Relaxed structures from a DFT study of Pt on Ge's site at the 90° Shockley partial in Ge (Fd-3m)

They can include metastable forms and reference structures, such as a clean host or a free molecule. Learned potentials proposed many of the starting structures, and made any amorphous part.

The defect in the dipole's cell (Ge575Pt, charge -2), relaxed in r2SCAN:
576
Lattice="19.6782 -19.7375 0.0104 21.9969 19.7375 -0.0297 0 0 16.0607" pbc="T T T"
Ge 20.496 -16.856 0.021
Ge 22.777 -16.021 0.017
Ge 22.688 -13.564 0.012
Ge 15.739 -13.543 0.02
Ge 18.054 -12.721 0.018
Ge 24.966 -12.702 0.008
Ge 11.008 -10.299 0.018
Ge 18.026 -10.257 0.011
Ge 24.939 -10.261 0.003
Ge 20.346 -9.441 0.009
Ge 20.379 -6.98 0.008
Ge 15.731 -6.156 0.003
Ge 22.703 -6.159 0.002
Ge 29.557 -6.223 0.012
Ge 8.608 -6.142 0.011
Ge 29.594 -3.789 0.009
Ge 8.522 -3.666 0
Ge 15.835 -3.687 0.003
Ge 22.813 -3.697 0.001
Ge 3.816 -2.878 0.026
Ge 18.209 -2.877 0.001
Ge 25.146 -2.877 -0.01
Ge 18.53 -0.425 0.008
Ge 38.193 -0.4 0.021
Ge 1.121 0.415 0.041
Ge 35.855 0.467 -0.014
Ge 7.67 2.915 -0.003
Ge 21.16 2.871 -0.001
Ge 14.36 3.019 0.017
Ge 30.652 3.569 0.029
Ge 23.51 3.7 -0.004
Ge 37.826 3.733 0.003
Ge 16.663 3.766 0.002
Ge 30.662 6.075 0.01
Ge 16.721 6.202 0.006
Ge 23.614 6.163 -0.003
Ge 33.008 6.934 -0.001
Ge 19.026 7.012 -0.002
Ge 25.958 6.971 -0.002
Ge 25.982 9.442 -0.002
Ge 12.155 9.455 -0.015
Ge 19.04 9.461 0.006
Ge 14.455 10.256 0.021
Ge 21.344 10.289 -0.003
Ge 28.316 10.258 0.009
Ge 21.3 12.748 0.002
Ge 28.285 12.737 -0.002
Ge 16.687 13.576 0.023
Ge 23.608 13.567 -0.004
Ge 23.506 16.028 -0.001
Ge 18.825 16.871 0.026
Ge 36.228 -3.705 0.107
Ge 31.879 -3.018 0.126
Ge 3.487 -0.414 0.087
Ge 7.947 0.447 0.075
Ge 14.423 12.686 0.058
Ge 13.925 0.642 0.275
Ge 32.658 -0.736 0.544
Ge 11.605 0.648 1.307
Pt 34.704 -0.546 1.812
Ge 11.043 3.001 1.843
Ge 12.195 -6.08 1.945
Ge 12.232 -3.576 1.875
Ge 28.909 -0.471 1.928
Ge 24.363 0.403 1.928
Ge 8.707 7.054 1.937
Ge 17.038 -16.854 2.03
Ge 19.331 -16.016 2.029
Ge 19.231 -13.556 2.021
Ge 26.116 -13.537 2
Ge 14.506 -12.784 2.027
Ge 21.533 -12.731 2.018
Ge 14.505 -10.292 2.014
Ge 21.502 -10.273 2.013
Ge 28.363 -10.266 1.982
Ge 16.843 -9.456 2.022
Ge 30.673 -9.518 2.002
Ge 9.839 -9.435 2.026
Ge 23.804 -9.44 2.013
Ge 30.659 -7.108 2.007
Ge 16.877 -6.978 2.023
Ge 23.836 -6.987 2.009
Ge 9.84 -6.925 2.014
Ge 19.222 -6.165 2.018
Ge 26.145 -6.172 2
Ge 5.024 -3.688 2.039
Ge 19.332 -3.698 2.02
Ge 26.247 -3.717 1.999
Ge 21.682 -2.872 2.006
Ge 28.563 -2.926 2.029
Ge 7.347 -2.826 2.046
Ge 14.678 -2.814 1.988
Ge 21.984 -0.417 1.986
Ge 17.496 0.425 2.036
Ge 39.348 0.414 2.006
Ge 4.256 2.882 2.019
Ge 17.724 2.882 2.013
Ge 24.674 2.858 1.987
Ge 34.216 3.528 2.004
Ge 27.072 3.636 1.977
Ge 20.046 3.708 2.008
Ge 6.502 3.76 1.983
Ge 13.273 3.898 1.997
Ge 34.171 6.045 2.005
Ge 27.138 6.121 1.991
Ge 20.147 6.166 2.006
Ge 13.299 6.303 2.01
Ge 29.501 6.914 2.032
Ge 15.609 7.037 2.014
Ge 22.468 6.997 2.003
Ge 29.509 9.421 2.013
Ge 15.607 9.463 2.026
Ge 22.495 9.46 2.006
Ge 17.898 10.29 2.012
Ge 24.818 10.281 2.003
Ge 17.847 12.735 2.016
Ge 24.786 12.749 2.005
Ge 20.135 13.57 2.009
Ge 27.109 13.58 2.006
Ge 20.024 16.022 2.007
Ge 22.309 16.851 2.002
Ge 21.999 19.315 2.002
Ge 32.935 -6.308 2.091
Ge 32.91 -3.9 2.148
Ge 15.181 -0.384 2.084
Ge 4.662 0.431 2.094
Ge 31.773 2.714 2.081
Ge 35.085 -2.886 2.152
Ge 7.078 -0.355 2.2
Ge 31.265 0.272 2.336
Ge 11.742 -0.357 3.611
Ge 35.876 0.268 3.751
Ge 11.126 -2.764 3.911
Ge 27.727 0.364 3.897
Ge 9.886 3.852 3.864
Ge 9.871 6.274 3.921
Ge 20.507 -16.851 4.036
Ge 22.785 -16.012 4.037
Ge 15.732 -13.585 4.024
Ge 22.687 -13.561 4.026
Ge 18.048 -12.745 4.027
Ge 24.973 -12.732 4.019
Ge 11.005 -10.301 4.029
Ge 18.024 -10.279 4.024
Ge 24.935 -10.288 4.016
Ge 20.344 -9.455 4.02
Ge 27.226 -9.471 3.998
Ge 13.334 -9.425 4.01
Ge 20.379 -6.994 4.019
Ge 27.229 -7.045 4.009
Ge 13.349 -6.92 3.988
Ge 29.537 -6.316 4.011
Ge 22.699 -6.163 4.015
Ge 8.677 -6.054 4.032
Ge 15.712 -6.127 4.028
Ge 29.56 -3.912 4.03
Ge 22.809 -3.705 4.009
Ge 15.789 -3.645 4.035
Ge 8.663 -3.533 4.025
Ge 3.788 -2.887 4.037
Ge 18.185 -2.861 4.028
Ge 25.133 -2.885 3.999
Ge 3.466 -0.422 4.041
Ge 25.396 -0.43 3.965
Ge 38.246 -0.429 4.014
Ge 1.136 0.421 4.018
Ge 20.882 0.418 4.026
Ge 35.519 2.747 3.989
Ge 28.196 2.802 4.016
Ge 14.296 2.908 3.981
Ge 21.173 2.873 4.01
Ge 7.62 3.013 4.017
Ge 16.609 3.712 4.017
Ge 23.524 3.698 3.995
Ge 37.803 3.685 3.993
Ge 16.699 6.165 4.019
Ge 23.626 6.166 4.003
Ge 33.005 6.929 4.009
Ge 19.008 6.987 4.012
Ge 25.973 6.976 3.995
Ge 12.159 7.069 4.016
Ge 19.031 9.44 4.014
Ge 12.15 9.486 4.021
Ge 26.001 9.458 4.003
Ge 14.463 10.247 4.042
Ge 21.335 10.276 4.014
Ge 28.34 10.292 4.011
Ge 21.293 12.734 4.014
Ge 28.333 12.791 4.007
Ge 16.719 13.519 4.046
Ge 23.597 13.557 4.011
Ge 23.488 16.015 4.008
Ge 18.875 16.845 4.02
Ge 36.301 -3.787 4.053
Ge 18.508 -0.408 4.083
Ge 14.036 0.446 4.063
Ge 30.646 3.546 4.105
Ge 30.659 6.06 4.067
Ge 14.442 12.667 4.065
Ge 31.793 -3.037 4.168
Ge 8.05 0.625 4.302
Ge 31.291 -0.673 4.674
Ge 10.359 0.64 5.346
Ge 28.964 -0.64 5.73
Ge 34.979 -0.437 5.908
Ge 10.923 2.98 5.872
Ge 17.022 -16.864 6.037
Ge 19.32 -16.026 6.044
Ge 19.224 -13.565 6.038
Ge 26.121 -13.513 6.04
Ge 14.552 -12.743 6.028
Ge 21.527 -12.74 6.036
Ge 14.525 -10.263 6.015
Ge 21.492 -10.283 6.032
Ge 28.385 -10.261 6
Ge 23.794 -9.456 6.023
Ge 30.684 -9.462 6.036
Ge 9.836 -9.44 6.036
Ge 16.858 -9.445 6.027
Ge 16.89 -6.975 6.024
Ge 23.817 -7.008 6.024
Ge 30.682 -7.042 6.041
Ge 9.838 -6.935 6.037
Ge 19.232 -6.164 6.024
Ge 26.122 -6.202 6.016
Ge 12.188 -6.088 6.012
Ge 26.184 -3.763 6.018
Ge 5.006 -3.709 6.033
Ge 19.345 -3.702 6.021
Ge 12.216 -3.585 5.987
Ge 28.484 -3.013 6.002
Ge 21.694 -2.871 6.017
Ge 35.184 -2.914 6.049
Ge 7.308 -2.821 6.021
Ge 22.001 -0.419 6.022
Ge 24.341 0.419 5.991
Ge 39.404 0.415 5.994
Ge 4.267 2.898 6.033
Ge 17.71 2.874 6.026
Ge 24.65 2.874 6.011
Ge 13.234 3.741 5.999
Ge 20.042 3.7 6.016
Ge 27.027 3.677 6
Ge 34.332 3.656 5.998
Ge 6.518 3.79 6.045
Ge 27.118 6.149 6.013
Ge 34.23 6.134 6.011
Ge 13.268 6.185 6.006
Ge 20.144 6.162 6.02
Ge 8.731 7.044 5.957
Ge 15.575 6.988 6.028
Ge 22.47 6.985 6.013
Ge 29.474 6.952 6.038
Ge 15.592 9.427 6.044
Ge 22.495 9.449 6.018
Ge 29.498 9.445 6.025
Ge 17.896 10.242 6.032
Ge 24.818 10.266 6.014
Ge 17.864 12.68 6.034
Ge 24.781 12.734 6.014
Ge 20.142 13.554 6.028
Ge 27.1 13.562 6.013
Ge 20.044 16.01 6.019
Ge 22.328 16.85 6.023
Ge 22.069 19.323 6.018
Ge 32.982 -6.266 6.083
Ge 32.964 -3.844 6.132
Ge 14.631 -2.813 6.068
Ge 6.799 -0.383 6.13
Ge 4.495 0.43 6.074
Ge 17.325 0.43 6.093
Ge 32.011 2.78 6.11
Ge 14.897 -0.346 6.202
Ge 32.678 0.368 6.377
Ge 10.224 -0.389 7.624
Ge 27.949 0.337 7.821
Ge 10.845 -2.8 7.919
Ge 25.525 -0.432 7.945
Ge 36.045 0.374 7.925
Ge 9.888 3.839 7.914
Ge 15.732 -13.566 8.044
Ge 22.695 -13.558 8.043
Ge 18.05 -12.736 8.047
Ge 24.973 -12.693 8.039
Ge 11.004 -10.294 8.046
Ge 18.019 -10.268 8.042
Ge 24.948 -10.25 8.034
Ge 13.342 -9.452 8.024
Ge 20.341 -9.448 8.039
Ge 27.249 -9.433 8.007
Ge 13.374 -6.964 8.002
Ge 20.373 -6.986 8.038
Ge 27.27 -6.993 8.022
Ge 15.729 -6.156 8.033
Ge 22.697 -6.162 8.032
Ge 29.577 -6.192 8.042
Ge 8.604 -6.137 8.04
Ge 36.315 -3.793 8.036
Ge 8.518 -3.663 8.031
Ge 15.834 -3.687 8.033
Ge 22.804 -3.7 8.032
Ge 29.614 -3.745 8.045
Ge 18.207 -2.877 8.03
Ge 25.135 -2.876 8.02
Ge 18.53 -0.424 8.035
Ge 38.351 -0.43 8.013
Ge 20.867 0.419 8.01
Ge 28.219 2.806 7.972
Ge 35.525 2.813 8.023
Ge 7.671 2.916 8.028
Ge 21.16 2.873 8.027
Ge 14.361 3.018 8.047
Ge 30.636 3.572 8.041
Ge 23.51 3.701 8.021
Ge 37.826 3.704 8.027
Ge 16.665 3.763 8.032
Ge 30.655 6.079 8.032
Ge 16.723 6.199 8.036
Ge 23.612 6.164 8.026
Ge 9.865 6.261 7.966
Ge 33 6.937 8.013
Ge 12.164 7.035 8.008
Ge 19.03 7.005 8.034
Ge 25.956 6.971 8.024
Ge 25.979 9.443 8.027
Ge 12.16 9.455 8.015
Ge 19.046 9.452 8.043
Ge 21.349 10.282 8.03
Ge 28.313 10.259 8.035
Ge 21.308 12.739 8.034
Ge 28.282 12.739 8.027
Ge 16.72 13.51 8.03
Ge 23.613 13.564 8.028
Ge 23.513 16.024 8.03
Ge 18.889 16.836 8.03
Ge 20.505 -16.854 8.054
Ge 22.785 -16.016 8.05
Ge 3.821 -2.879 8.061
Ge 3.507 -0.412 8.13
Ge 1.152 0.419 8.089
Ge 7.943 0.447 8.107
Ge 14.46 10.253 8.053
Ge 14.433 12.685 8.083
Ge 31.926 -2.988 8.166
Ge 13.926 0.641 8.305
Ge 32.499 -0.641 8.66
Ge 11.605 0.647 9.337
Ge 34.791 -0.628 9.746
Ge 12.232 -3.574 9.905
Ge 11.044 3 9.873
Ge 26.124 -13.528 10.031
Ge 14.501 -12.793 10.049
Ge 21.534 -12.731 10.048
Ge 14.498 -10.296 10.041
Ge 21.501 -10.273 10.043
Ge 28.377 -10.249 10.011
Ge 30.691 -9.495 10.03
Ge 9.832 -9.425 10.05
Ge 23.804 -9.439 10.042
Ge 30.684 -7.076 10.034
Ge 23.834 -6.986 10.039
Ge 9.838 -6.918 10.04
Ge 19.217 -6.168 10.047
Ge 26.144 -6.169 10.03
Ge 12.194 -6.078 9.974
Ge 19.326 -3.7 10.049
Ge 26.238 -3.715 10.028
Ge 21.674 -2.873 10.036
Ge 14.679 -2.813 10.018
Ge 21.972 -0.418 10.015
Ge 28.803 -0.45 9.959
Ge 24.345 0.406 9.957
Ge 39.37 0.421 10.043
Ge 17.726 2.881 10.044
Ge 24.665 2.86 10.017
Ge 34.176 3.532 10.017
Ge 27.061 3.641 10.007
Ge 20.049 3.707 10.04
Ge 6.508 3.767 10.015
Ge 13.274 3.897 10.028
Ge 27.132 6.124 10.02
Ge 34.155 6.055 10.018
Ge 20.149 6.164 10.042
Ge 13.301 6.301 10.04
Ge 15.612 7.033 10.044
Ge 22.469 6.995 10.036
Ge 8.716 7.066 9.968
Ge 29.505 9.426 10.039
Ge 22.495 9.459 10.042
Ge 17.902 10.288 10.049
Ge 24.819 10.279 10.036
Ge 24.786 12.748 10.041
Ge 20.144 13.561 10.044
Ge 27.109 13.579 10.04
Ge 20.037 16.013 10.043
Ge 22.318 16.849 10.037
Ge 22.017 19.314 10.047
Ge 17.042 -16.852 10.058
Ge 19.336 -16.014 10.061
Ge 19.231 -13.556 10.052
Ge 16.837 -9.462 10.051
Ge 16.873 -6.981 10.053
Ge 32.972 -6.281 10.126
Ge 5.022 -3.689 10.076
Ge 35.219 -3.015 10.065
Ge 28.551 -2.913 10.061
Ge 7.346 -2.826 10.081
Ge 15.184 -0.384 10.114
Ge 4.668 0.434 10.138
Ge 17.5 0.425 10.066
Ge 31.714 2.757 10.122
Ge 4.262 2.886 10.053
Ge 29.494 6.92 10.055
Ge 15.612 9.459 10.056
Ge 17.856 12.733 10.057
Ge 32.954 -3.858 10.181
Ge 7.082 -0.355 10.238
Ge 31.1 0.342 10.385
Ge 11.743 -0.357 11.642
Ge 35.746 0.358 11.847
Ge 11.128 -2.764 11.942
Ge 9.888 3.853 11.894
Ge 24.974 -12.73 12.048
Ge 11 -10.289 12.048
Ge 24.937 -10.286 12.045
Ge 27.229 -9.469 12.027
Ge 13.331 -9.424 12.039
Ge 20.375 -6.997 12.048
Ge 27.232 -7.042 12.036
Ge 13.349 -6.919 12.016
Ge 29.542 -6.312 12.039
Ge 22.694 -6.166 12.045
Ge 29.569 -3.908 12.047
Ge 22.801 -3.708 12.038
Ge 25.122 -2.886 12.03
Ge 25.357 -0.427 12.003
Ge 38.159 -0.422 11.985
Ge 27.672 0.375 11.951
Ge 35.483 2.829 12.001
Ge 14.297 2.908 12.012
Ge 21.174 2.871 12.043
Ge 7.622 3.014 12.048
Ge 16.611 3.711 12.047
Ge 23.524 3.697 12.03
Ge 37.803 3.689 12.023
Ge 23.626 6.165 12.037
Ge 9.873 6.276 11.951
Ge 32.992 6.944 12.029
Ge 19.008 6.992 12.048
Ge 25.973 6.976 12.03
Ge 12.161 7.071 12.044
Ge 12.153 9.489 12.05
Ge 26.001 9.457 12.037
Ge 28.341 10.291 12.043
Ge 28.334 12.789 12.039
Ge 23.595 13.558 12.047
Ge 18.88 16.86 12.048
Ge 20.505 -16.851 12.071
Ge 22.784 -16.012 12.068
Ge 15.722 -13.58 12.054
Ge 22.686 -13.561 12.057
Ge 18.043 -12.749 12.057
Ge 18.019 -10.282 12.053
Ge 20.34 -9.459 12.05
Ge 8.678 -6.055 12.064
Ge 15.712 -6.126 12.058
Ge 36.307 -3.748 12.124
Ge 15.789 -3.645 12.065
Ge 8.665 -3.534 12.058
Ge 3.782 -2.887 12.074
Ge 18.185 -2.861 12.06
Ge 3.458 -0.421 12.084
Ge 18.508 -0.408 12.116
Ge 1.122 0.421 12.072
Ge 14.039 0.446 12.093
Ge 20.884 0.416 12.062
Ge 28.171 2.809 12.053
Ge 30.644 6.081 12.096
Ge 16.701 6.164 12.051
Ge 19.028 9.448 12.057
Ge 14.467 10.243 12.068
Ge 21.333 10.279 12.051
Ge 14.447 12.663 12.101
Ge 21.288 12.739 12.058
Ge 16.71 13.543 12.075
Ge 23.48 16.017 12.051
Ge 31.802 -3.021 12.2
Ge 30.614 3.577 12.157
Ge 8.055 0.626 12.336
Ge 31.242 -0.66 12.672
Ge 10.363 0.641 13.377
Ge 28.937 -0.658 13.75
Ge 10.925 2.982 13.903
Ge 14.525 -10.259 14.044
Ge 28.383 -10.263 14.029
Ge 26.118 -6.209 14.044
Ge 12.19 -6.089 14.042
Ge 26.18 -3.772 14.04
Ge 12.218 -3.586 14.018
Ge 28.482 -3.034 14.028
Ge 34.89 -0.395 13.977
Ge 24.338 0.419 14.041
Ge 39.273 0.407 14.037
Ge 24.648 2.873 14.048
Ge 13.235 3.744 14.028
Ge 20.043 3.699 14.048
Ge 27.024 3.677 14.046
Ge 34.298 3.704 14.025
Ge 27.118 6.149 14.049
Ge 13.269 6.188 14.036
Ge 34.215 6.166 14.029
Ge 8.73 7.043 13.986
Ge 22.47 6.985 14.046
Ge 24.819 10.266 14.046
Ge 24.781 12.734 14.048
Ge 27.101 13.56 14.045
Ge 21.988 19.324 14.045
Ge 16.998 -16.858 14.075
Ge 19.306 -16.032 14.073
Ge 19.216 -13.569 14.07
Ge 26.12 -13.514 14.07
Ge 14.547 -12.737 14.061
Ge 21.521 -12.745 14.066
Ge 21.488 -10.286 14.062
Ge 23.791 -9.461 14.052
Ge 30.683 -9.465 14.064
Ge 9.838 -9.443 14.068
Ge 16.858 -9.442 14.058
Ge 16.89 -6.974 14.053
Ge 23.813 -7.012 14.052
Ge 30.68 -7.045 14.071
Ge 9.84 -6.938 14.067
Ge 32.98 -6.271 14.11
Ge 19.233 -6.164 14.055
Ge 5.007 -3.711 14.065
Ge 19.346 -3.702 14.053
Ge 21.694 -2.873 14.05
Ge 35.151 -2.87 14.113
Ge 7.309 -2.823 14.053
Ge 14.632 -2.813 14.099
Ge 22 -0.421 14.062
Ge 4.498 0.431 14.107
Ge 17.326 0.43 14.125
Ge 31.991 2.794 14.132
Ge 4.266 2.898 14.064
Ge 17.71 2.874 14.058
Ge 6.517 3.79 14.075
Ge 20.145 6.162 14.052
Ge 15.576 6.991 14.058
Ge 29.474 6.955 14.081
Ge 15.591 9.43 14.076
Ge 22.495 9.449 14.052
Ge 29.499 9.446 14.059
Ge 17.884 10.273 14.066
Ge 17.839 12.724 14.085
Ge 20.124 13.577 14.064
Ge 20.01 16.039 14.081
Ge 22.305 16.859 14.062
Ge 32.95 -3.854 14.169
Ge 6.801 -0.384 14.161
Ge 14.898 -0.345 14.234
Ge 32.579 0.374 14.382
Ge 10.227 -0.389 15.654
Ge 10.847 -2.801 15.949
Ge 27.992 0.327 15.869
Ge 9.888 3.839 15.943
Ge 27.238 -9.449 16.037
Ge 13.376 -6.964 16.033
Ge 25.553 -0.435 15.982
Ge 20.866 0.418 16.047
Ge 28.236 2.8 16.007
Ge 35.517 2.897 16.021
Ge 9.864 6.26 15.995
Ge 12.162 7.035 16.038
Ge 13.344 -9.453 16.057
Ge 27.256 -7.014 16.051
